HfZn$_{6}$O$_{8}$ (#225)
functional: MACE-MPA-0 (machine-learned potential)
remark: without LO-TO splitting
highest Γ-point phonon frequency: 622 cm^-1

PbTe (lead monotelluride) (#194), -1.6% strain applied along the [11-20] axis
functional: GAM
E$_{strained}$ − E$_{unstrained}$: 1.175 meV per atom
uniaxial stress σ (positive in tension): -0.551 GPa

Ga$_{4}$N$_{3}$As (#156), (10-10) plane strained biaxially by -1.5%
functional: SevenNet-l3i5 (machine-learned potential)
volume: 13.5 A^3/atom

In$_{2}$Ag$_{2}$Sb (#164)
functional: MACE-MPA-0 (machine-learned potential)
lowest zone-centre optic mode frequency (negative when imaginary): 50.52 cm^-1

CuPdRhZr (#47)
functional: r2SCAN+SOC
density of electronic states g(E) within roughly 0.2 eV on either side of the Fermi level: 0.208 states/eV per atom
average v$_{F}$: 3.977 10⁵ m/s

ZrLi$_{2}$Na$_{2}$O$_{4}$ (#12)
functional: HSE
calculated band gap E$_{g}$: 5.07 eV

Au$_{4}$Si (#229)
functional: HISS
calculated band gap E$_{g}$: 0.00 eV

AlTiO3 (No. 148), +1% biaxial strain in the (0001) plane
functional: GGA-PBEsol
remark: without LO-TO splitting
highest Γ-point phonon frequency: 702 cm^-1